Simulation summary

* PtSbSe₄ [C2/m]: r2SCAN+rVV10 DOS(E_F) 0.58 per eV per atom
* La₄PSe₃ [I4/mmm]: r2SCAN+rVV10 La 5d electron count per atom (filled states) 2.1, La 4f electron count per atom (filled states) 0.2, occupied La 4f band center relative to the Fermi level -2.37 eV, P 3p electron count per atom (filled states) 3.8, occupied P 3p band center relative to the Fermi level -2.79 eV, Se 4p electron count per atom (filled states) 4.4
* CaMg₂Au₂Zn₂ [R3̄m]: DFT-r2SCAN Fermi-level DOS including spin-orbit effects 0.44 per eV per atom
* Tl₃Th₂PuTe₆ [C2/m]: r2SCAN+rVV10 5s-projected local density of states at the Fermi level per eV per tellurium atom 0.005, 5p-projected local density of states at the Fermi level per eV per tellurium atom 0.071
* HfMnAl2 [Cmcm]: DFT-r2SCAN imaginary part of the interband dielectric function at 0.5 eV 27, imaginary part of the interband dielectric function at 0.75 eV 25, imaginary part of the interband dielectric function at 1 eV 28, imaginary part of the interband dielectric function at 1.25 eV 32, imaginary part of the interband dielectric function at 1.5 eV 31, imaginary part of the interband dielectric function at 2 eV 23
* KPu₂F₆ [I4/mmm]: r2SCAN+U K 3p electron count per atom (filled states) 6.0, occupied K 3p band center relative to the Fermi level -15.22 eV, Pu 6d electron count per atom (filled states) 0.8, occupied Pu 6d band center relative to the Fermi level -8.21 eV, Pu 5f electron count per atom (filled states) 5.6, occupied Pu 5f band center relative to the Fermi level -1.43 eV
* Zr2Co12P7 [P-6]: DFT-r2SCAN DOS(E_F) 0.34 per eV per atom
* Ca5Ga6 [Cmmm]: DFT-r2SCAN maximum ρλ over the transport axes 52.7 ×10⁻¹⁶ Ω m²
* ScAu₄In [C2/m]: DFT-r2SCAN ω_p 4.95 eV, Fermi velocity v_F (rms) 7.42 ×10⁵ m/s, electrical resistivity times electron MFP 15.5 ×10⁻¹⁶ Ω m², minimum plasma frequency 4.72 eV, ħω_p (max) 5.31 eV, resistivity × MFP along the best axis 13.3 ×10⁻¹⁶ Ω m²
* Hf₃N [P6₃22]: DFT-r2SCAN bulk modulus B 163 GPa
* Rb₄PbBr₆ [R3̄c]: r2SCAN with spin–orbit coupling spin-orbit-induced spin splitting in the valence band 0.00 meV, valence-band linear Rashba/Dresselhaus spin-splitting coefficient 0.00 eV Å, conduction-electron spin splitting 0.00 meV, spin-splitting strength α in the conduction band 0.00 eV Å
* In₁₅Bi₄Sb [P4/mmm]: r2SCAN+rVV10 ratio of absorption cross-section to particle volume for a small sphere suspended in water at wavelengths of 400 to 700 nm 7.3 μm²/μm³, ratio of absorption cross-section to particle volume for a small sphere suspended in water at wavelengths of 700 to 1350 nm 1.5 μm²/μm³